DFT results

At the r2SCAN level, Hf2Ir3Zn2 (space group C2/m) shows an abs(C_Q) for Zn of 20.2 MHz and a maximum zinc nuclear quadrupole resonance (NQR) frequency of 5.92 MHz.
According to r2SCAN, apatite-type Sr5V3O12Cl has an abs(C_Q) for Cl of 4.90 MHz and a maximum chlorine nuclear quadrupole resonance (NQR) frequency of 2.45 MHz.
According to r²SCAN+rVV10, CaBr2·2H2O (space group C2/m, no. 12) has an abs(C_Q) for O of 9.31 MHz, a maximum oxygen nuclear quadrupole resonance (NQR) frequency of 2.57 MHz, a main component V_zz of the EFG tensor at H of 3.86 ×10²¹ V/m², a quadrupole asymmetry parameter for hydrogen of 0.13, an abs(C_Q) for H of 0.267 MHz and a maximum hydrogen nuclear quadrupole resonance (NQR) frequency of 0.209 MHz.
According to r²SCAN+U+rVV10, Cs2InVBr6 (space group Fm-3m, no. 225) has an abs(C_Q) for In of 1.31 MHz, a maximum indium nuclear quadrupole resonance (NQR) frequency of 0.210 MHz, a main component V_zz of the EFG tensor at V of 7.38 ×10²¹ V/m², a quadrupole asymmetry parameter for vanadium of 0.01, an abs(C_Q) for V of 9.29 MHz and a maximum vanadium nuclear quadrupole resonance (NQR) frequency of 1.99 MHz.
According to r²SCAN+U, Sr2UZrO6 (space group P21/c, no. 14) has an abs(C_Q) for Zr of 7.64 MHz and a maximum zirconium nuclear quadrupole resonance (NQR) frequency of 2.21 MHz.
At the r2SCAN level, K2ZnHfO4 (space group I-4, no. 82) shows an abs(C_Q) for Hf of 889 MHz, a maximum hafnium nuclear quadrupole resonance (NQR) frequency of 190 MHz, a main component V_zz of the EFG tensor at O of 3.14 ×10²¹ V/m², a quadrupole asymmetry parameter for oxygen of 0.62, an abs(C_Q) for O of 1.94 MHz and a maximum oxygen nuclear quadrupole resonance (NQR) frequency of 0.547 MHz.
According to r2SCAN, BaMg2Au2Ga2 (space group R-3m) has an abs(C_Q) for Mg of 1.54 MHz, a maximum magnesium nuclear quadrupole resonance (NQR) frequency of 0.462 MHz, a main component V_zz of the EFG tensor at Ga of 9.19 ×10²¹ V/m², a quadrupole asymmetry parameter for gallium of 0.00, an abs(C_Q) for Ga of 38.0 MHz and a maximum gallium nuclear quadrupole resonance (NQR) frequency of 19.0 MHz.
At the r2SCAN level, CaAlPO (space group Pmc21, no. 26) shows an abs(C_Q) for Al of 6.12 MHz, a maximum aluminum nuclear quadrupole resonance (NQR) frequency of 1.83 MHz, a main component V_zz of the EFG tensor at P of -3.78 ×10²¹ V/m², a quadrupole asymmetry parameter for phosphorus of 0.96, a main component V_zz of the EFG tensor at O of 4.09 ×10²¹ V/m² and a quadrupole asymmetry parameter for oxygen of 0.78.
According to r2SCAN, SrSm2Al2O7 (space group I4/mmm) has an abs(C_Q) for Al of 5.71 MHz and a maximum aluminum nuclear quadrupole resonance (NQR) frequency of 1.71 MHz.
According to r²SCAN+rVV10, Tl2SeI2Br4 (space group I4/m, no. 87) has an abs(C_Q) for I of 1063 MHz, a maximum iodine nuclear quadrupole resonance (NQR) frequency of 319 MHz, a main component V_zz of the EFG tensor at Br of 45.7 ×10²¹ V/m², a quadrupole asymmetry parameter for bromine of 0.09, an abs(C_Q) for Br of 341 MHz and a maximum bromine nuclear quadrupole resonance (NQR) frequency of 171 MHz.
At the r2SCAN level, ScRu2Ge (space group P4/mmm, no. 123) shows an abs(C_Q) for Ru of 46.3 MHz, a maximum ruthenium nuclear quadrupole resonance (NQR) frequency of 12.4 MHz, a main component V_zz of the EFG tensor at Ge of 6.63 ×10²¹ V/m², a quadrupole asymmetry parameter for germanium of 0.00, an abs(C_Q) for Ge of 31.4 MHz and a maximum germanium nuclear quadrupole resonance (NQR) frequency of 5.24 MHz.
According to r²SCAN+rVV10, LiInI2 (space group Pnma) has an abs(C_Q) for In of 62.1 MHz and a maximum indium nuclear quadrupole resonance (NQR) frequency of 10.3 MHz.
According to r2SCAN, Sc4InGeN2 (space group P-6m2, no. 187) has an abs(C_Q) for Ge of 113 MHz, a maximum germanium nuclear quadrupole resonance (NQR) frequency of 18.8 MHz, a main component V_zz of the EFG tensor at N of 0.24 ×10²¹ V/m², a quadrupole asymmetry parameter for nitrogen of 0.00, an abs(C_Q) for N of 0.119 MHz and a maximum nitrogen nuclear quadrupole resonance (NQR) frequency of 0.089 MHz.
According to r2SCAN, NaSrP3O9 (space group P-1) has an abs(C_Q) for Sr of 43.0 MHz and a maximum strontium nuclear quadrupole resonance (NQR) frequency of 7.11 MHz.
According to r2SCAN, BaZn6Al2 (space group P4/mmm) has an abs(C_Q) for Al of 0.492 MHz and a maximum aluminum nuclear quadrupole resonance (NQR) frequency of 0.148 MHz.
According to r2SCAN, BaNiC2 (space group Amm2, no. 38) has an abs(C_Q) for Ni of 48.2 MHz, a maximum nickel nuclear quadrupole resonance (NQR) frequency of 24.2 MHz, a main component V_zz of the EFG tensor at C of -4.58 ×10²¹ V/m² and a quadrupole asymmetry parameter for carbon of 0.60.